When MgZnSnSiO6 (R3) is calculated with rigid-ion Morse (force field), the lowest Γ-point phonon frequency excluding acoustic modes (imaginary reported as negative) is 147.7 cm-1.

When a two-dimensional (2D) nanosheet of ZrSe2 (zirconium(IV) selenide) (εxx = +2.4%, other strain components zero, x ∥ shortest lattice vector) is calculated with DFT (PBE), the lowest Γ-point phonon frequency excluding acoustic modes (imaginary reported as negative) is 91.53 cm-1.

We ran DFT (PBEsol) on hexagonal ZrN (zirconium mononitride) (No. 194) (+1% uniaxial strain parallel to [0001]) and found that its lowest Γ-point phonon frequency excluding acoustic modes (imaginary reported as negative) is 121.4 cm-1.

We ran DFT (PBEsol) on cubic Ag-Bi compound Ag3Bi (No. 221) and found that its lowest Γ-point phonon frequency excluding acoustic modes (imaginary reported as negative) is 68.22 cm-1.